DFT results

crystal  space group  system  theory  remark  result
tetragonal MnAl$_{3}$ (100)  P4$_{2}$/mnm, No. 136  slab thickness = 12.4 Å  r2SCAN meta-GGA  -  mean nearest-neighbour distance 2.428 Å; extent of the slab's atomic coordinates along the surface normal 11.54 Å; separation of the closest pair of atoms 2.393 Å
cubic Cr$_{3}$Ge  Pm-3n, No. 223  substitutional platinum on the germanium site (PtGe), 1-in-8 replacement  HSE06 hybrid DFT  -  substitutional energy 0.8 eV
Mg3Sc3Pd2Au  -  (10-10) film, about 12 Å thick (on the ordered crystal's own axes), with In for the outermost Mg  GAM  -  density of states within about 0.2 eV of the Fermi energy 0.802 states/eV per atom
orthorhombic Sc$_{2}$CuSi$_{3}$  Fmmm, No. 69  substitutional yttrium on the scandium site (YSc) (next to 2 Cu and 10 Si), 1-in-12 replacement  r2SCAN meta-GGA  -  substitutional energy -0.3 eV
tetragonal ZrAlMoN$_{3}$ (110)  I4mm, No. 107  slab thickness = 8.6 Å  DFT (PBEsol)  -  surface energy γ 1.2 J/m²
rhombohedral B$_{5}$N$_{3}$P$_{2}$  R3m, No. 160  -  HSE12  -  calculated largest spacing between adjacent energy levels near the Fermi level 1.100 eV; calculated E$_{LUMO}$ − E$_{HOMO}$ 1.100 eV
tetragonal Pd$_{2}$Al (001)  I4/mmm, No. 139  slab thickness = 14.8 Å  DFT (PBEsol)  doubtful  density of states within about 0.2 eV of the Fermi energy 0.358 states/eV per atom
Ag2ClBr  I-42d  (110) surface, 8.5 Å film  HSEsol  doubtful: it includes the strain energy of another functional's geometry  surface energy γ 0.1 J/m²
orthorhombic strontium zinc oxide (010)  Pnma, No. 62  slab thickness = 6.6 Å  HSE06 hybrid DFT  -  valence band maximum below the vacuum level 5.8 eV
monoclinic In$_{3}$Al$_{4}$P$_{6}$As  Cm, No. 8  -  r2SCAN meta-GGA  -  length of lattice vector a 13.31 Å; b 4.018 Å; unit-cell parameter c 12.08 Å
orthorhombic caesium calcium bromide (100)  Cmcm, No. 63  slab thickness = 8.6 Å  HSE06 hybrid DFT  -  calculated minimum direct band gap 4.546 eV
trigonal Zr$_{2}$TiMo$_{3}$N$_{6}$  P312, No. 149  neutral vacancy on the nitrogen sublattice (VN), 36-atom supercell, elemental reference states  HSE06 hybrid DFT  doubtful: it includes the strain energy of another functional's geometry  defect formation enthalpy ΔH$_{f}$ 2.7 eV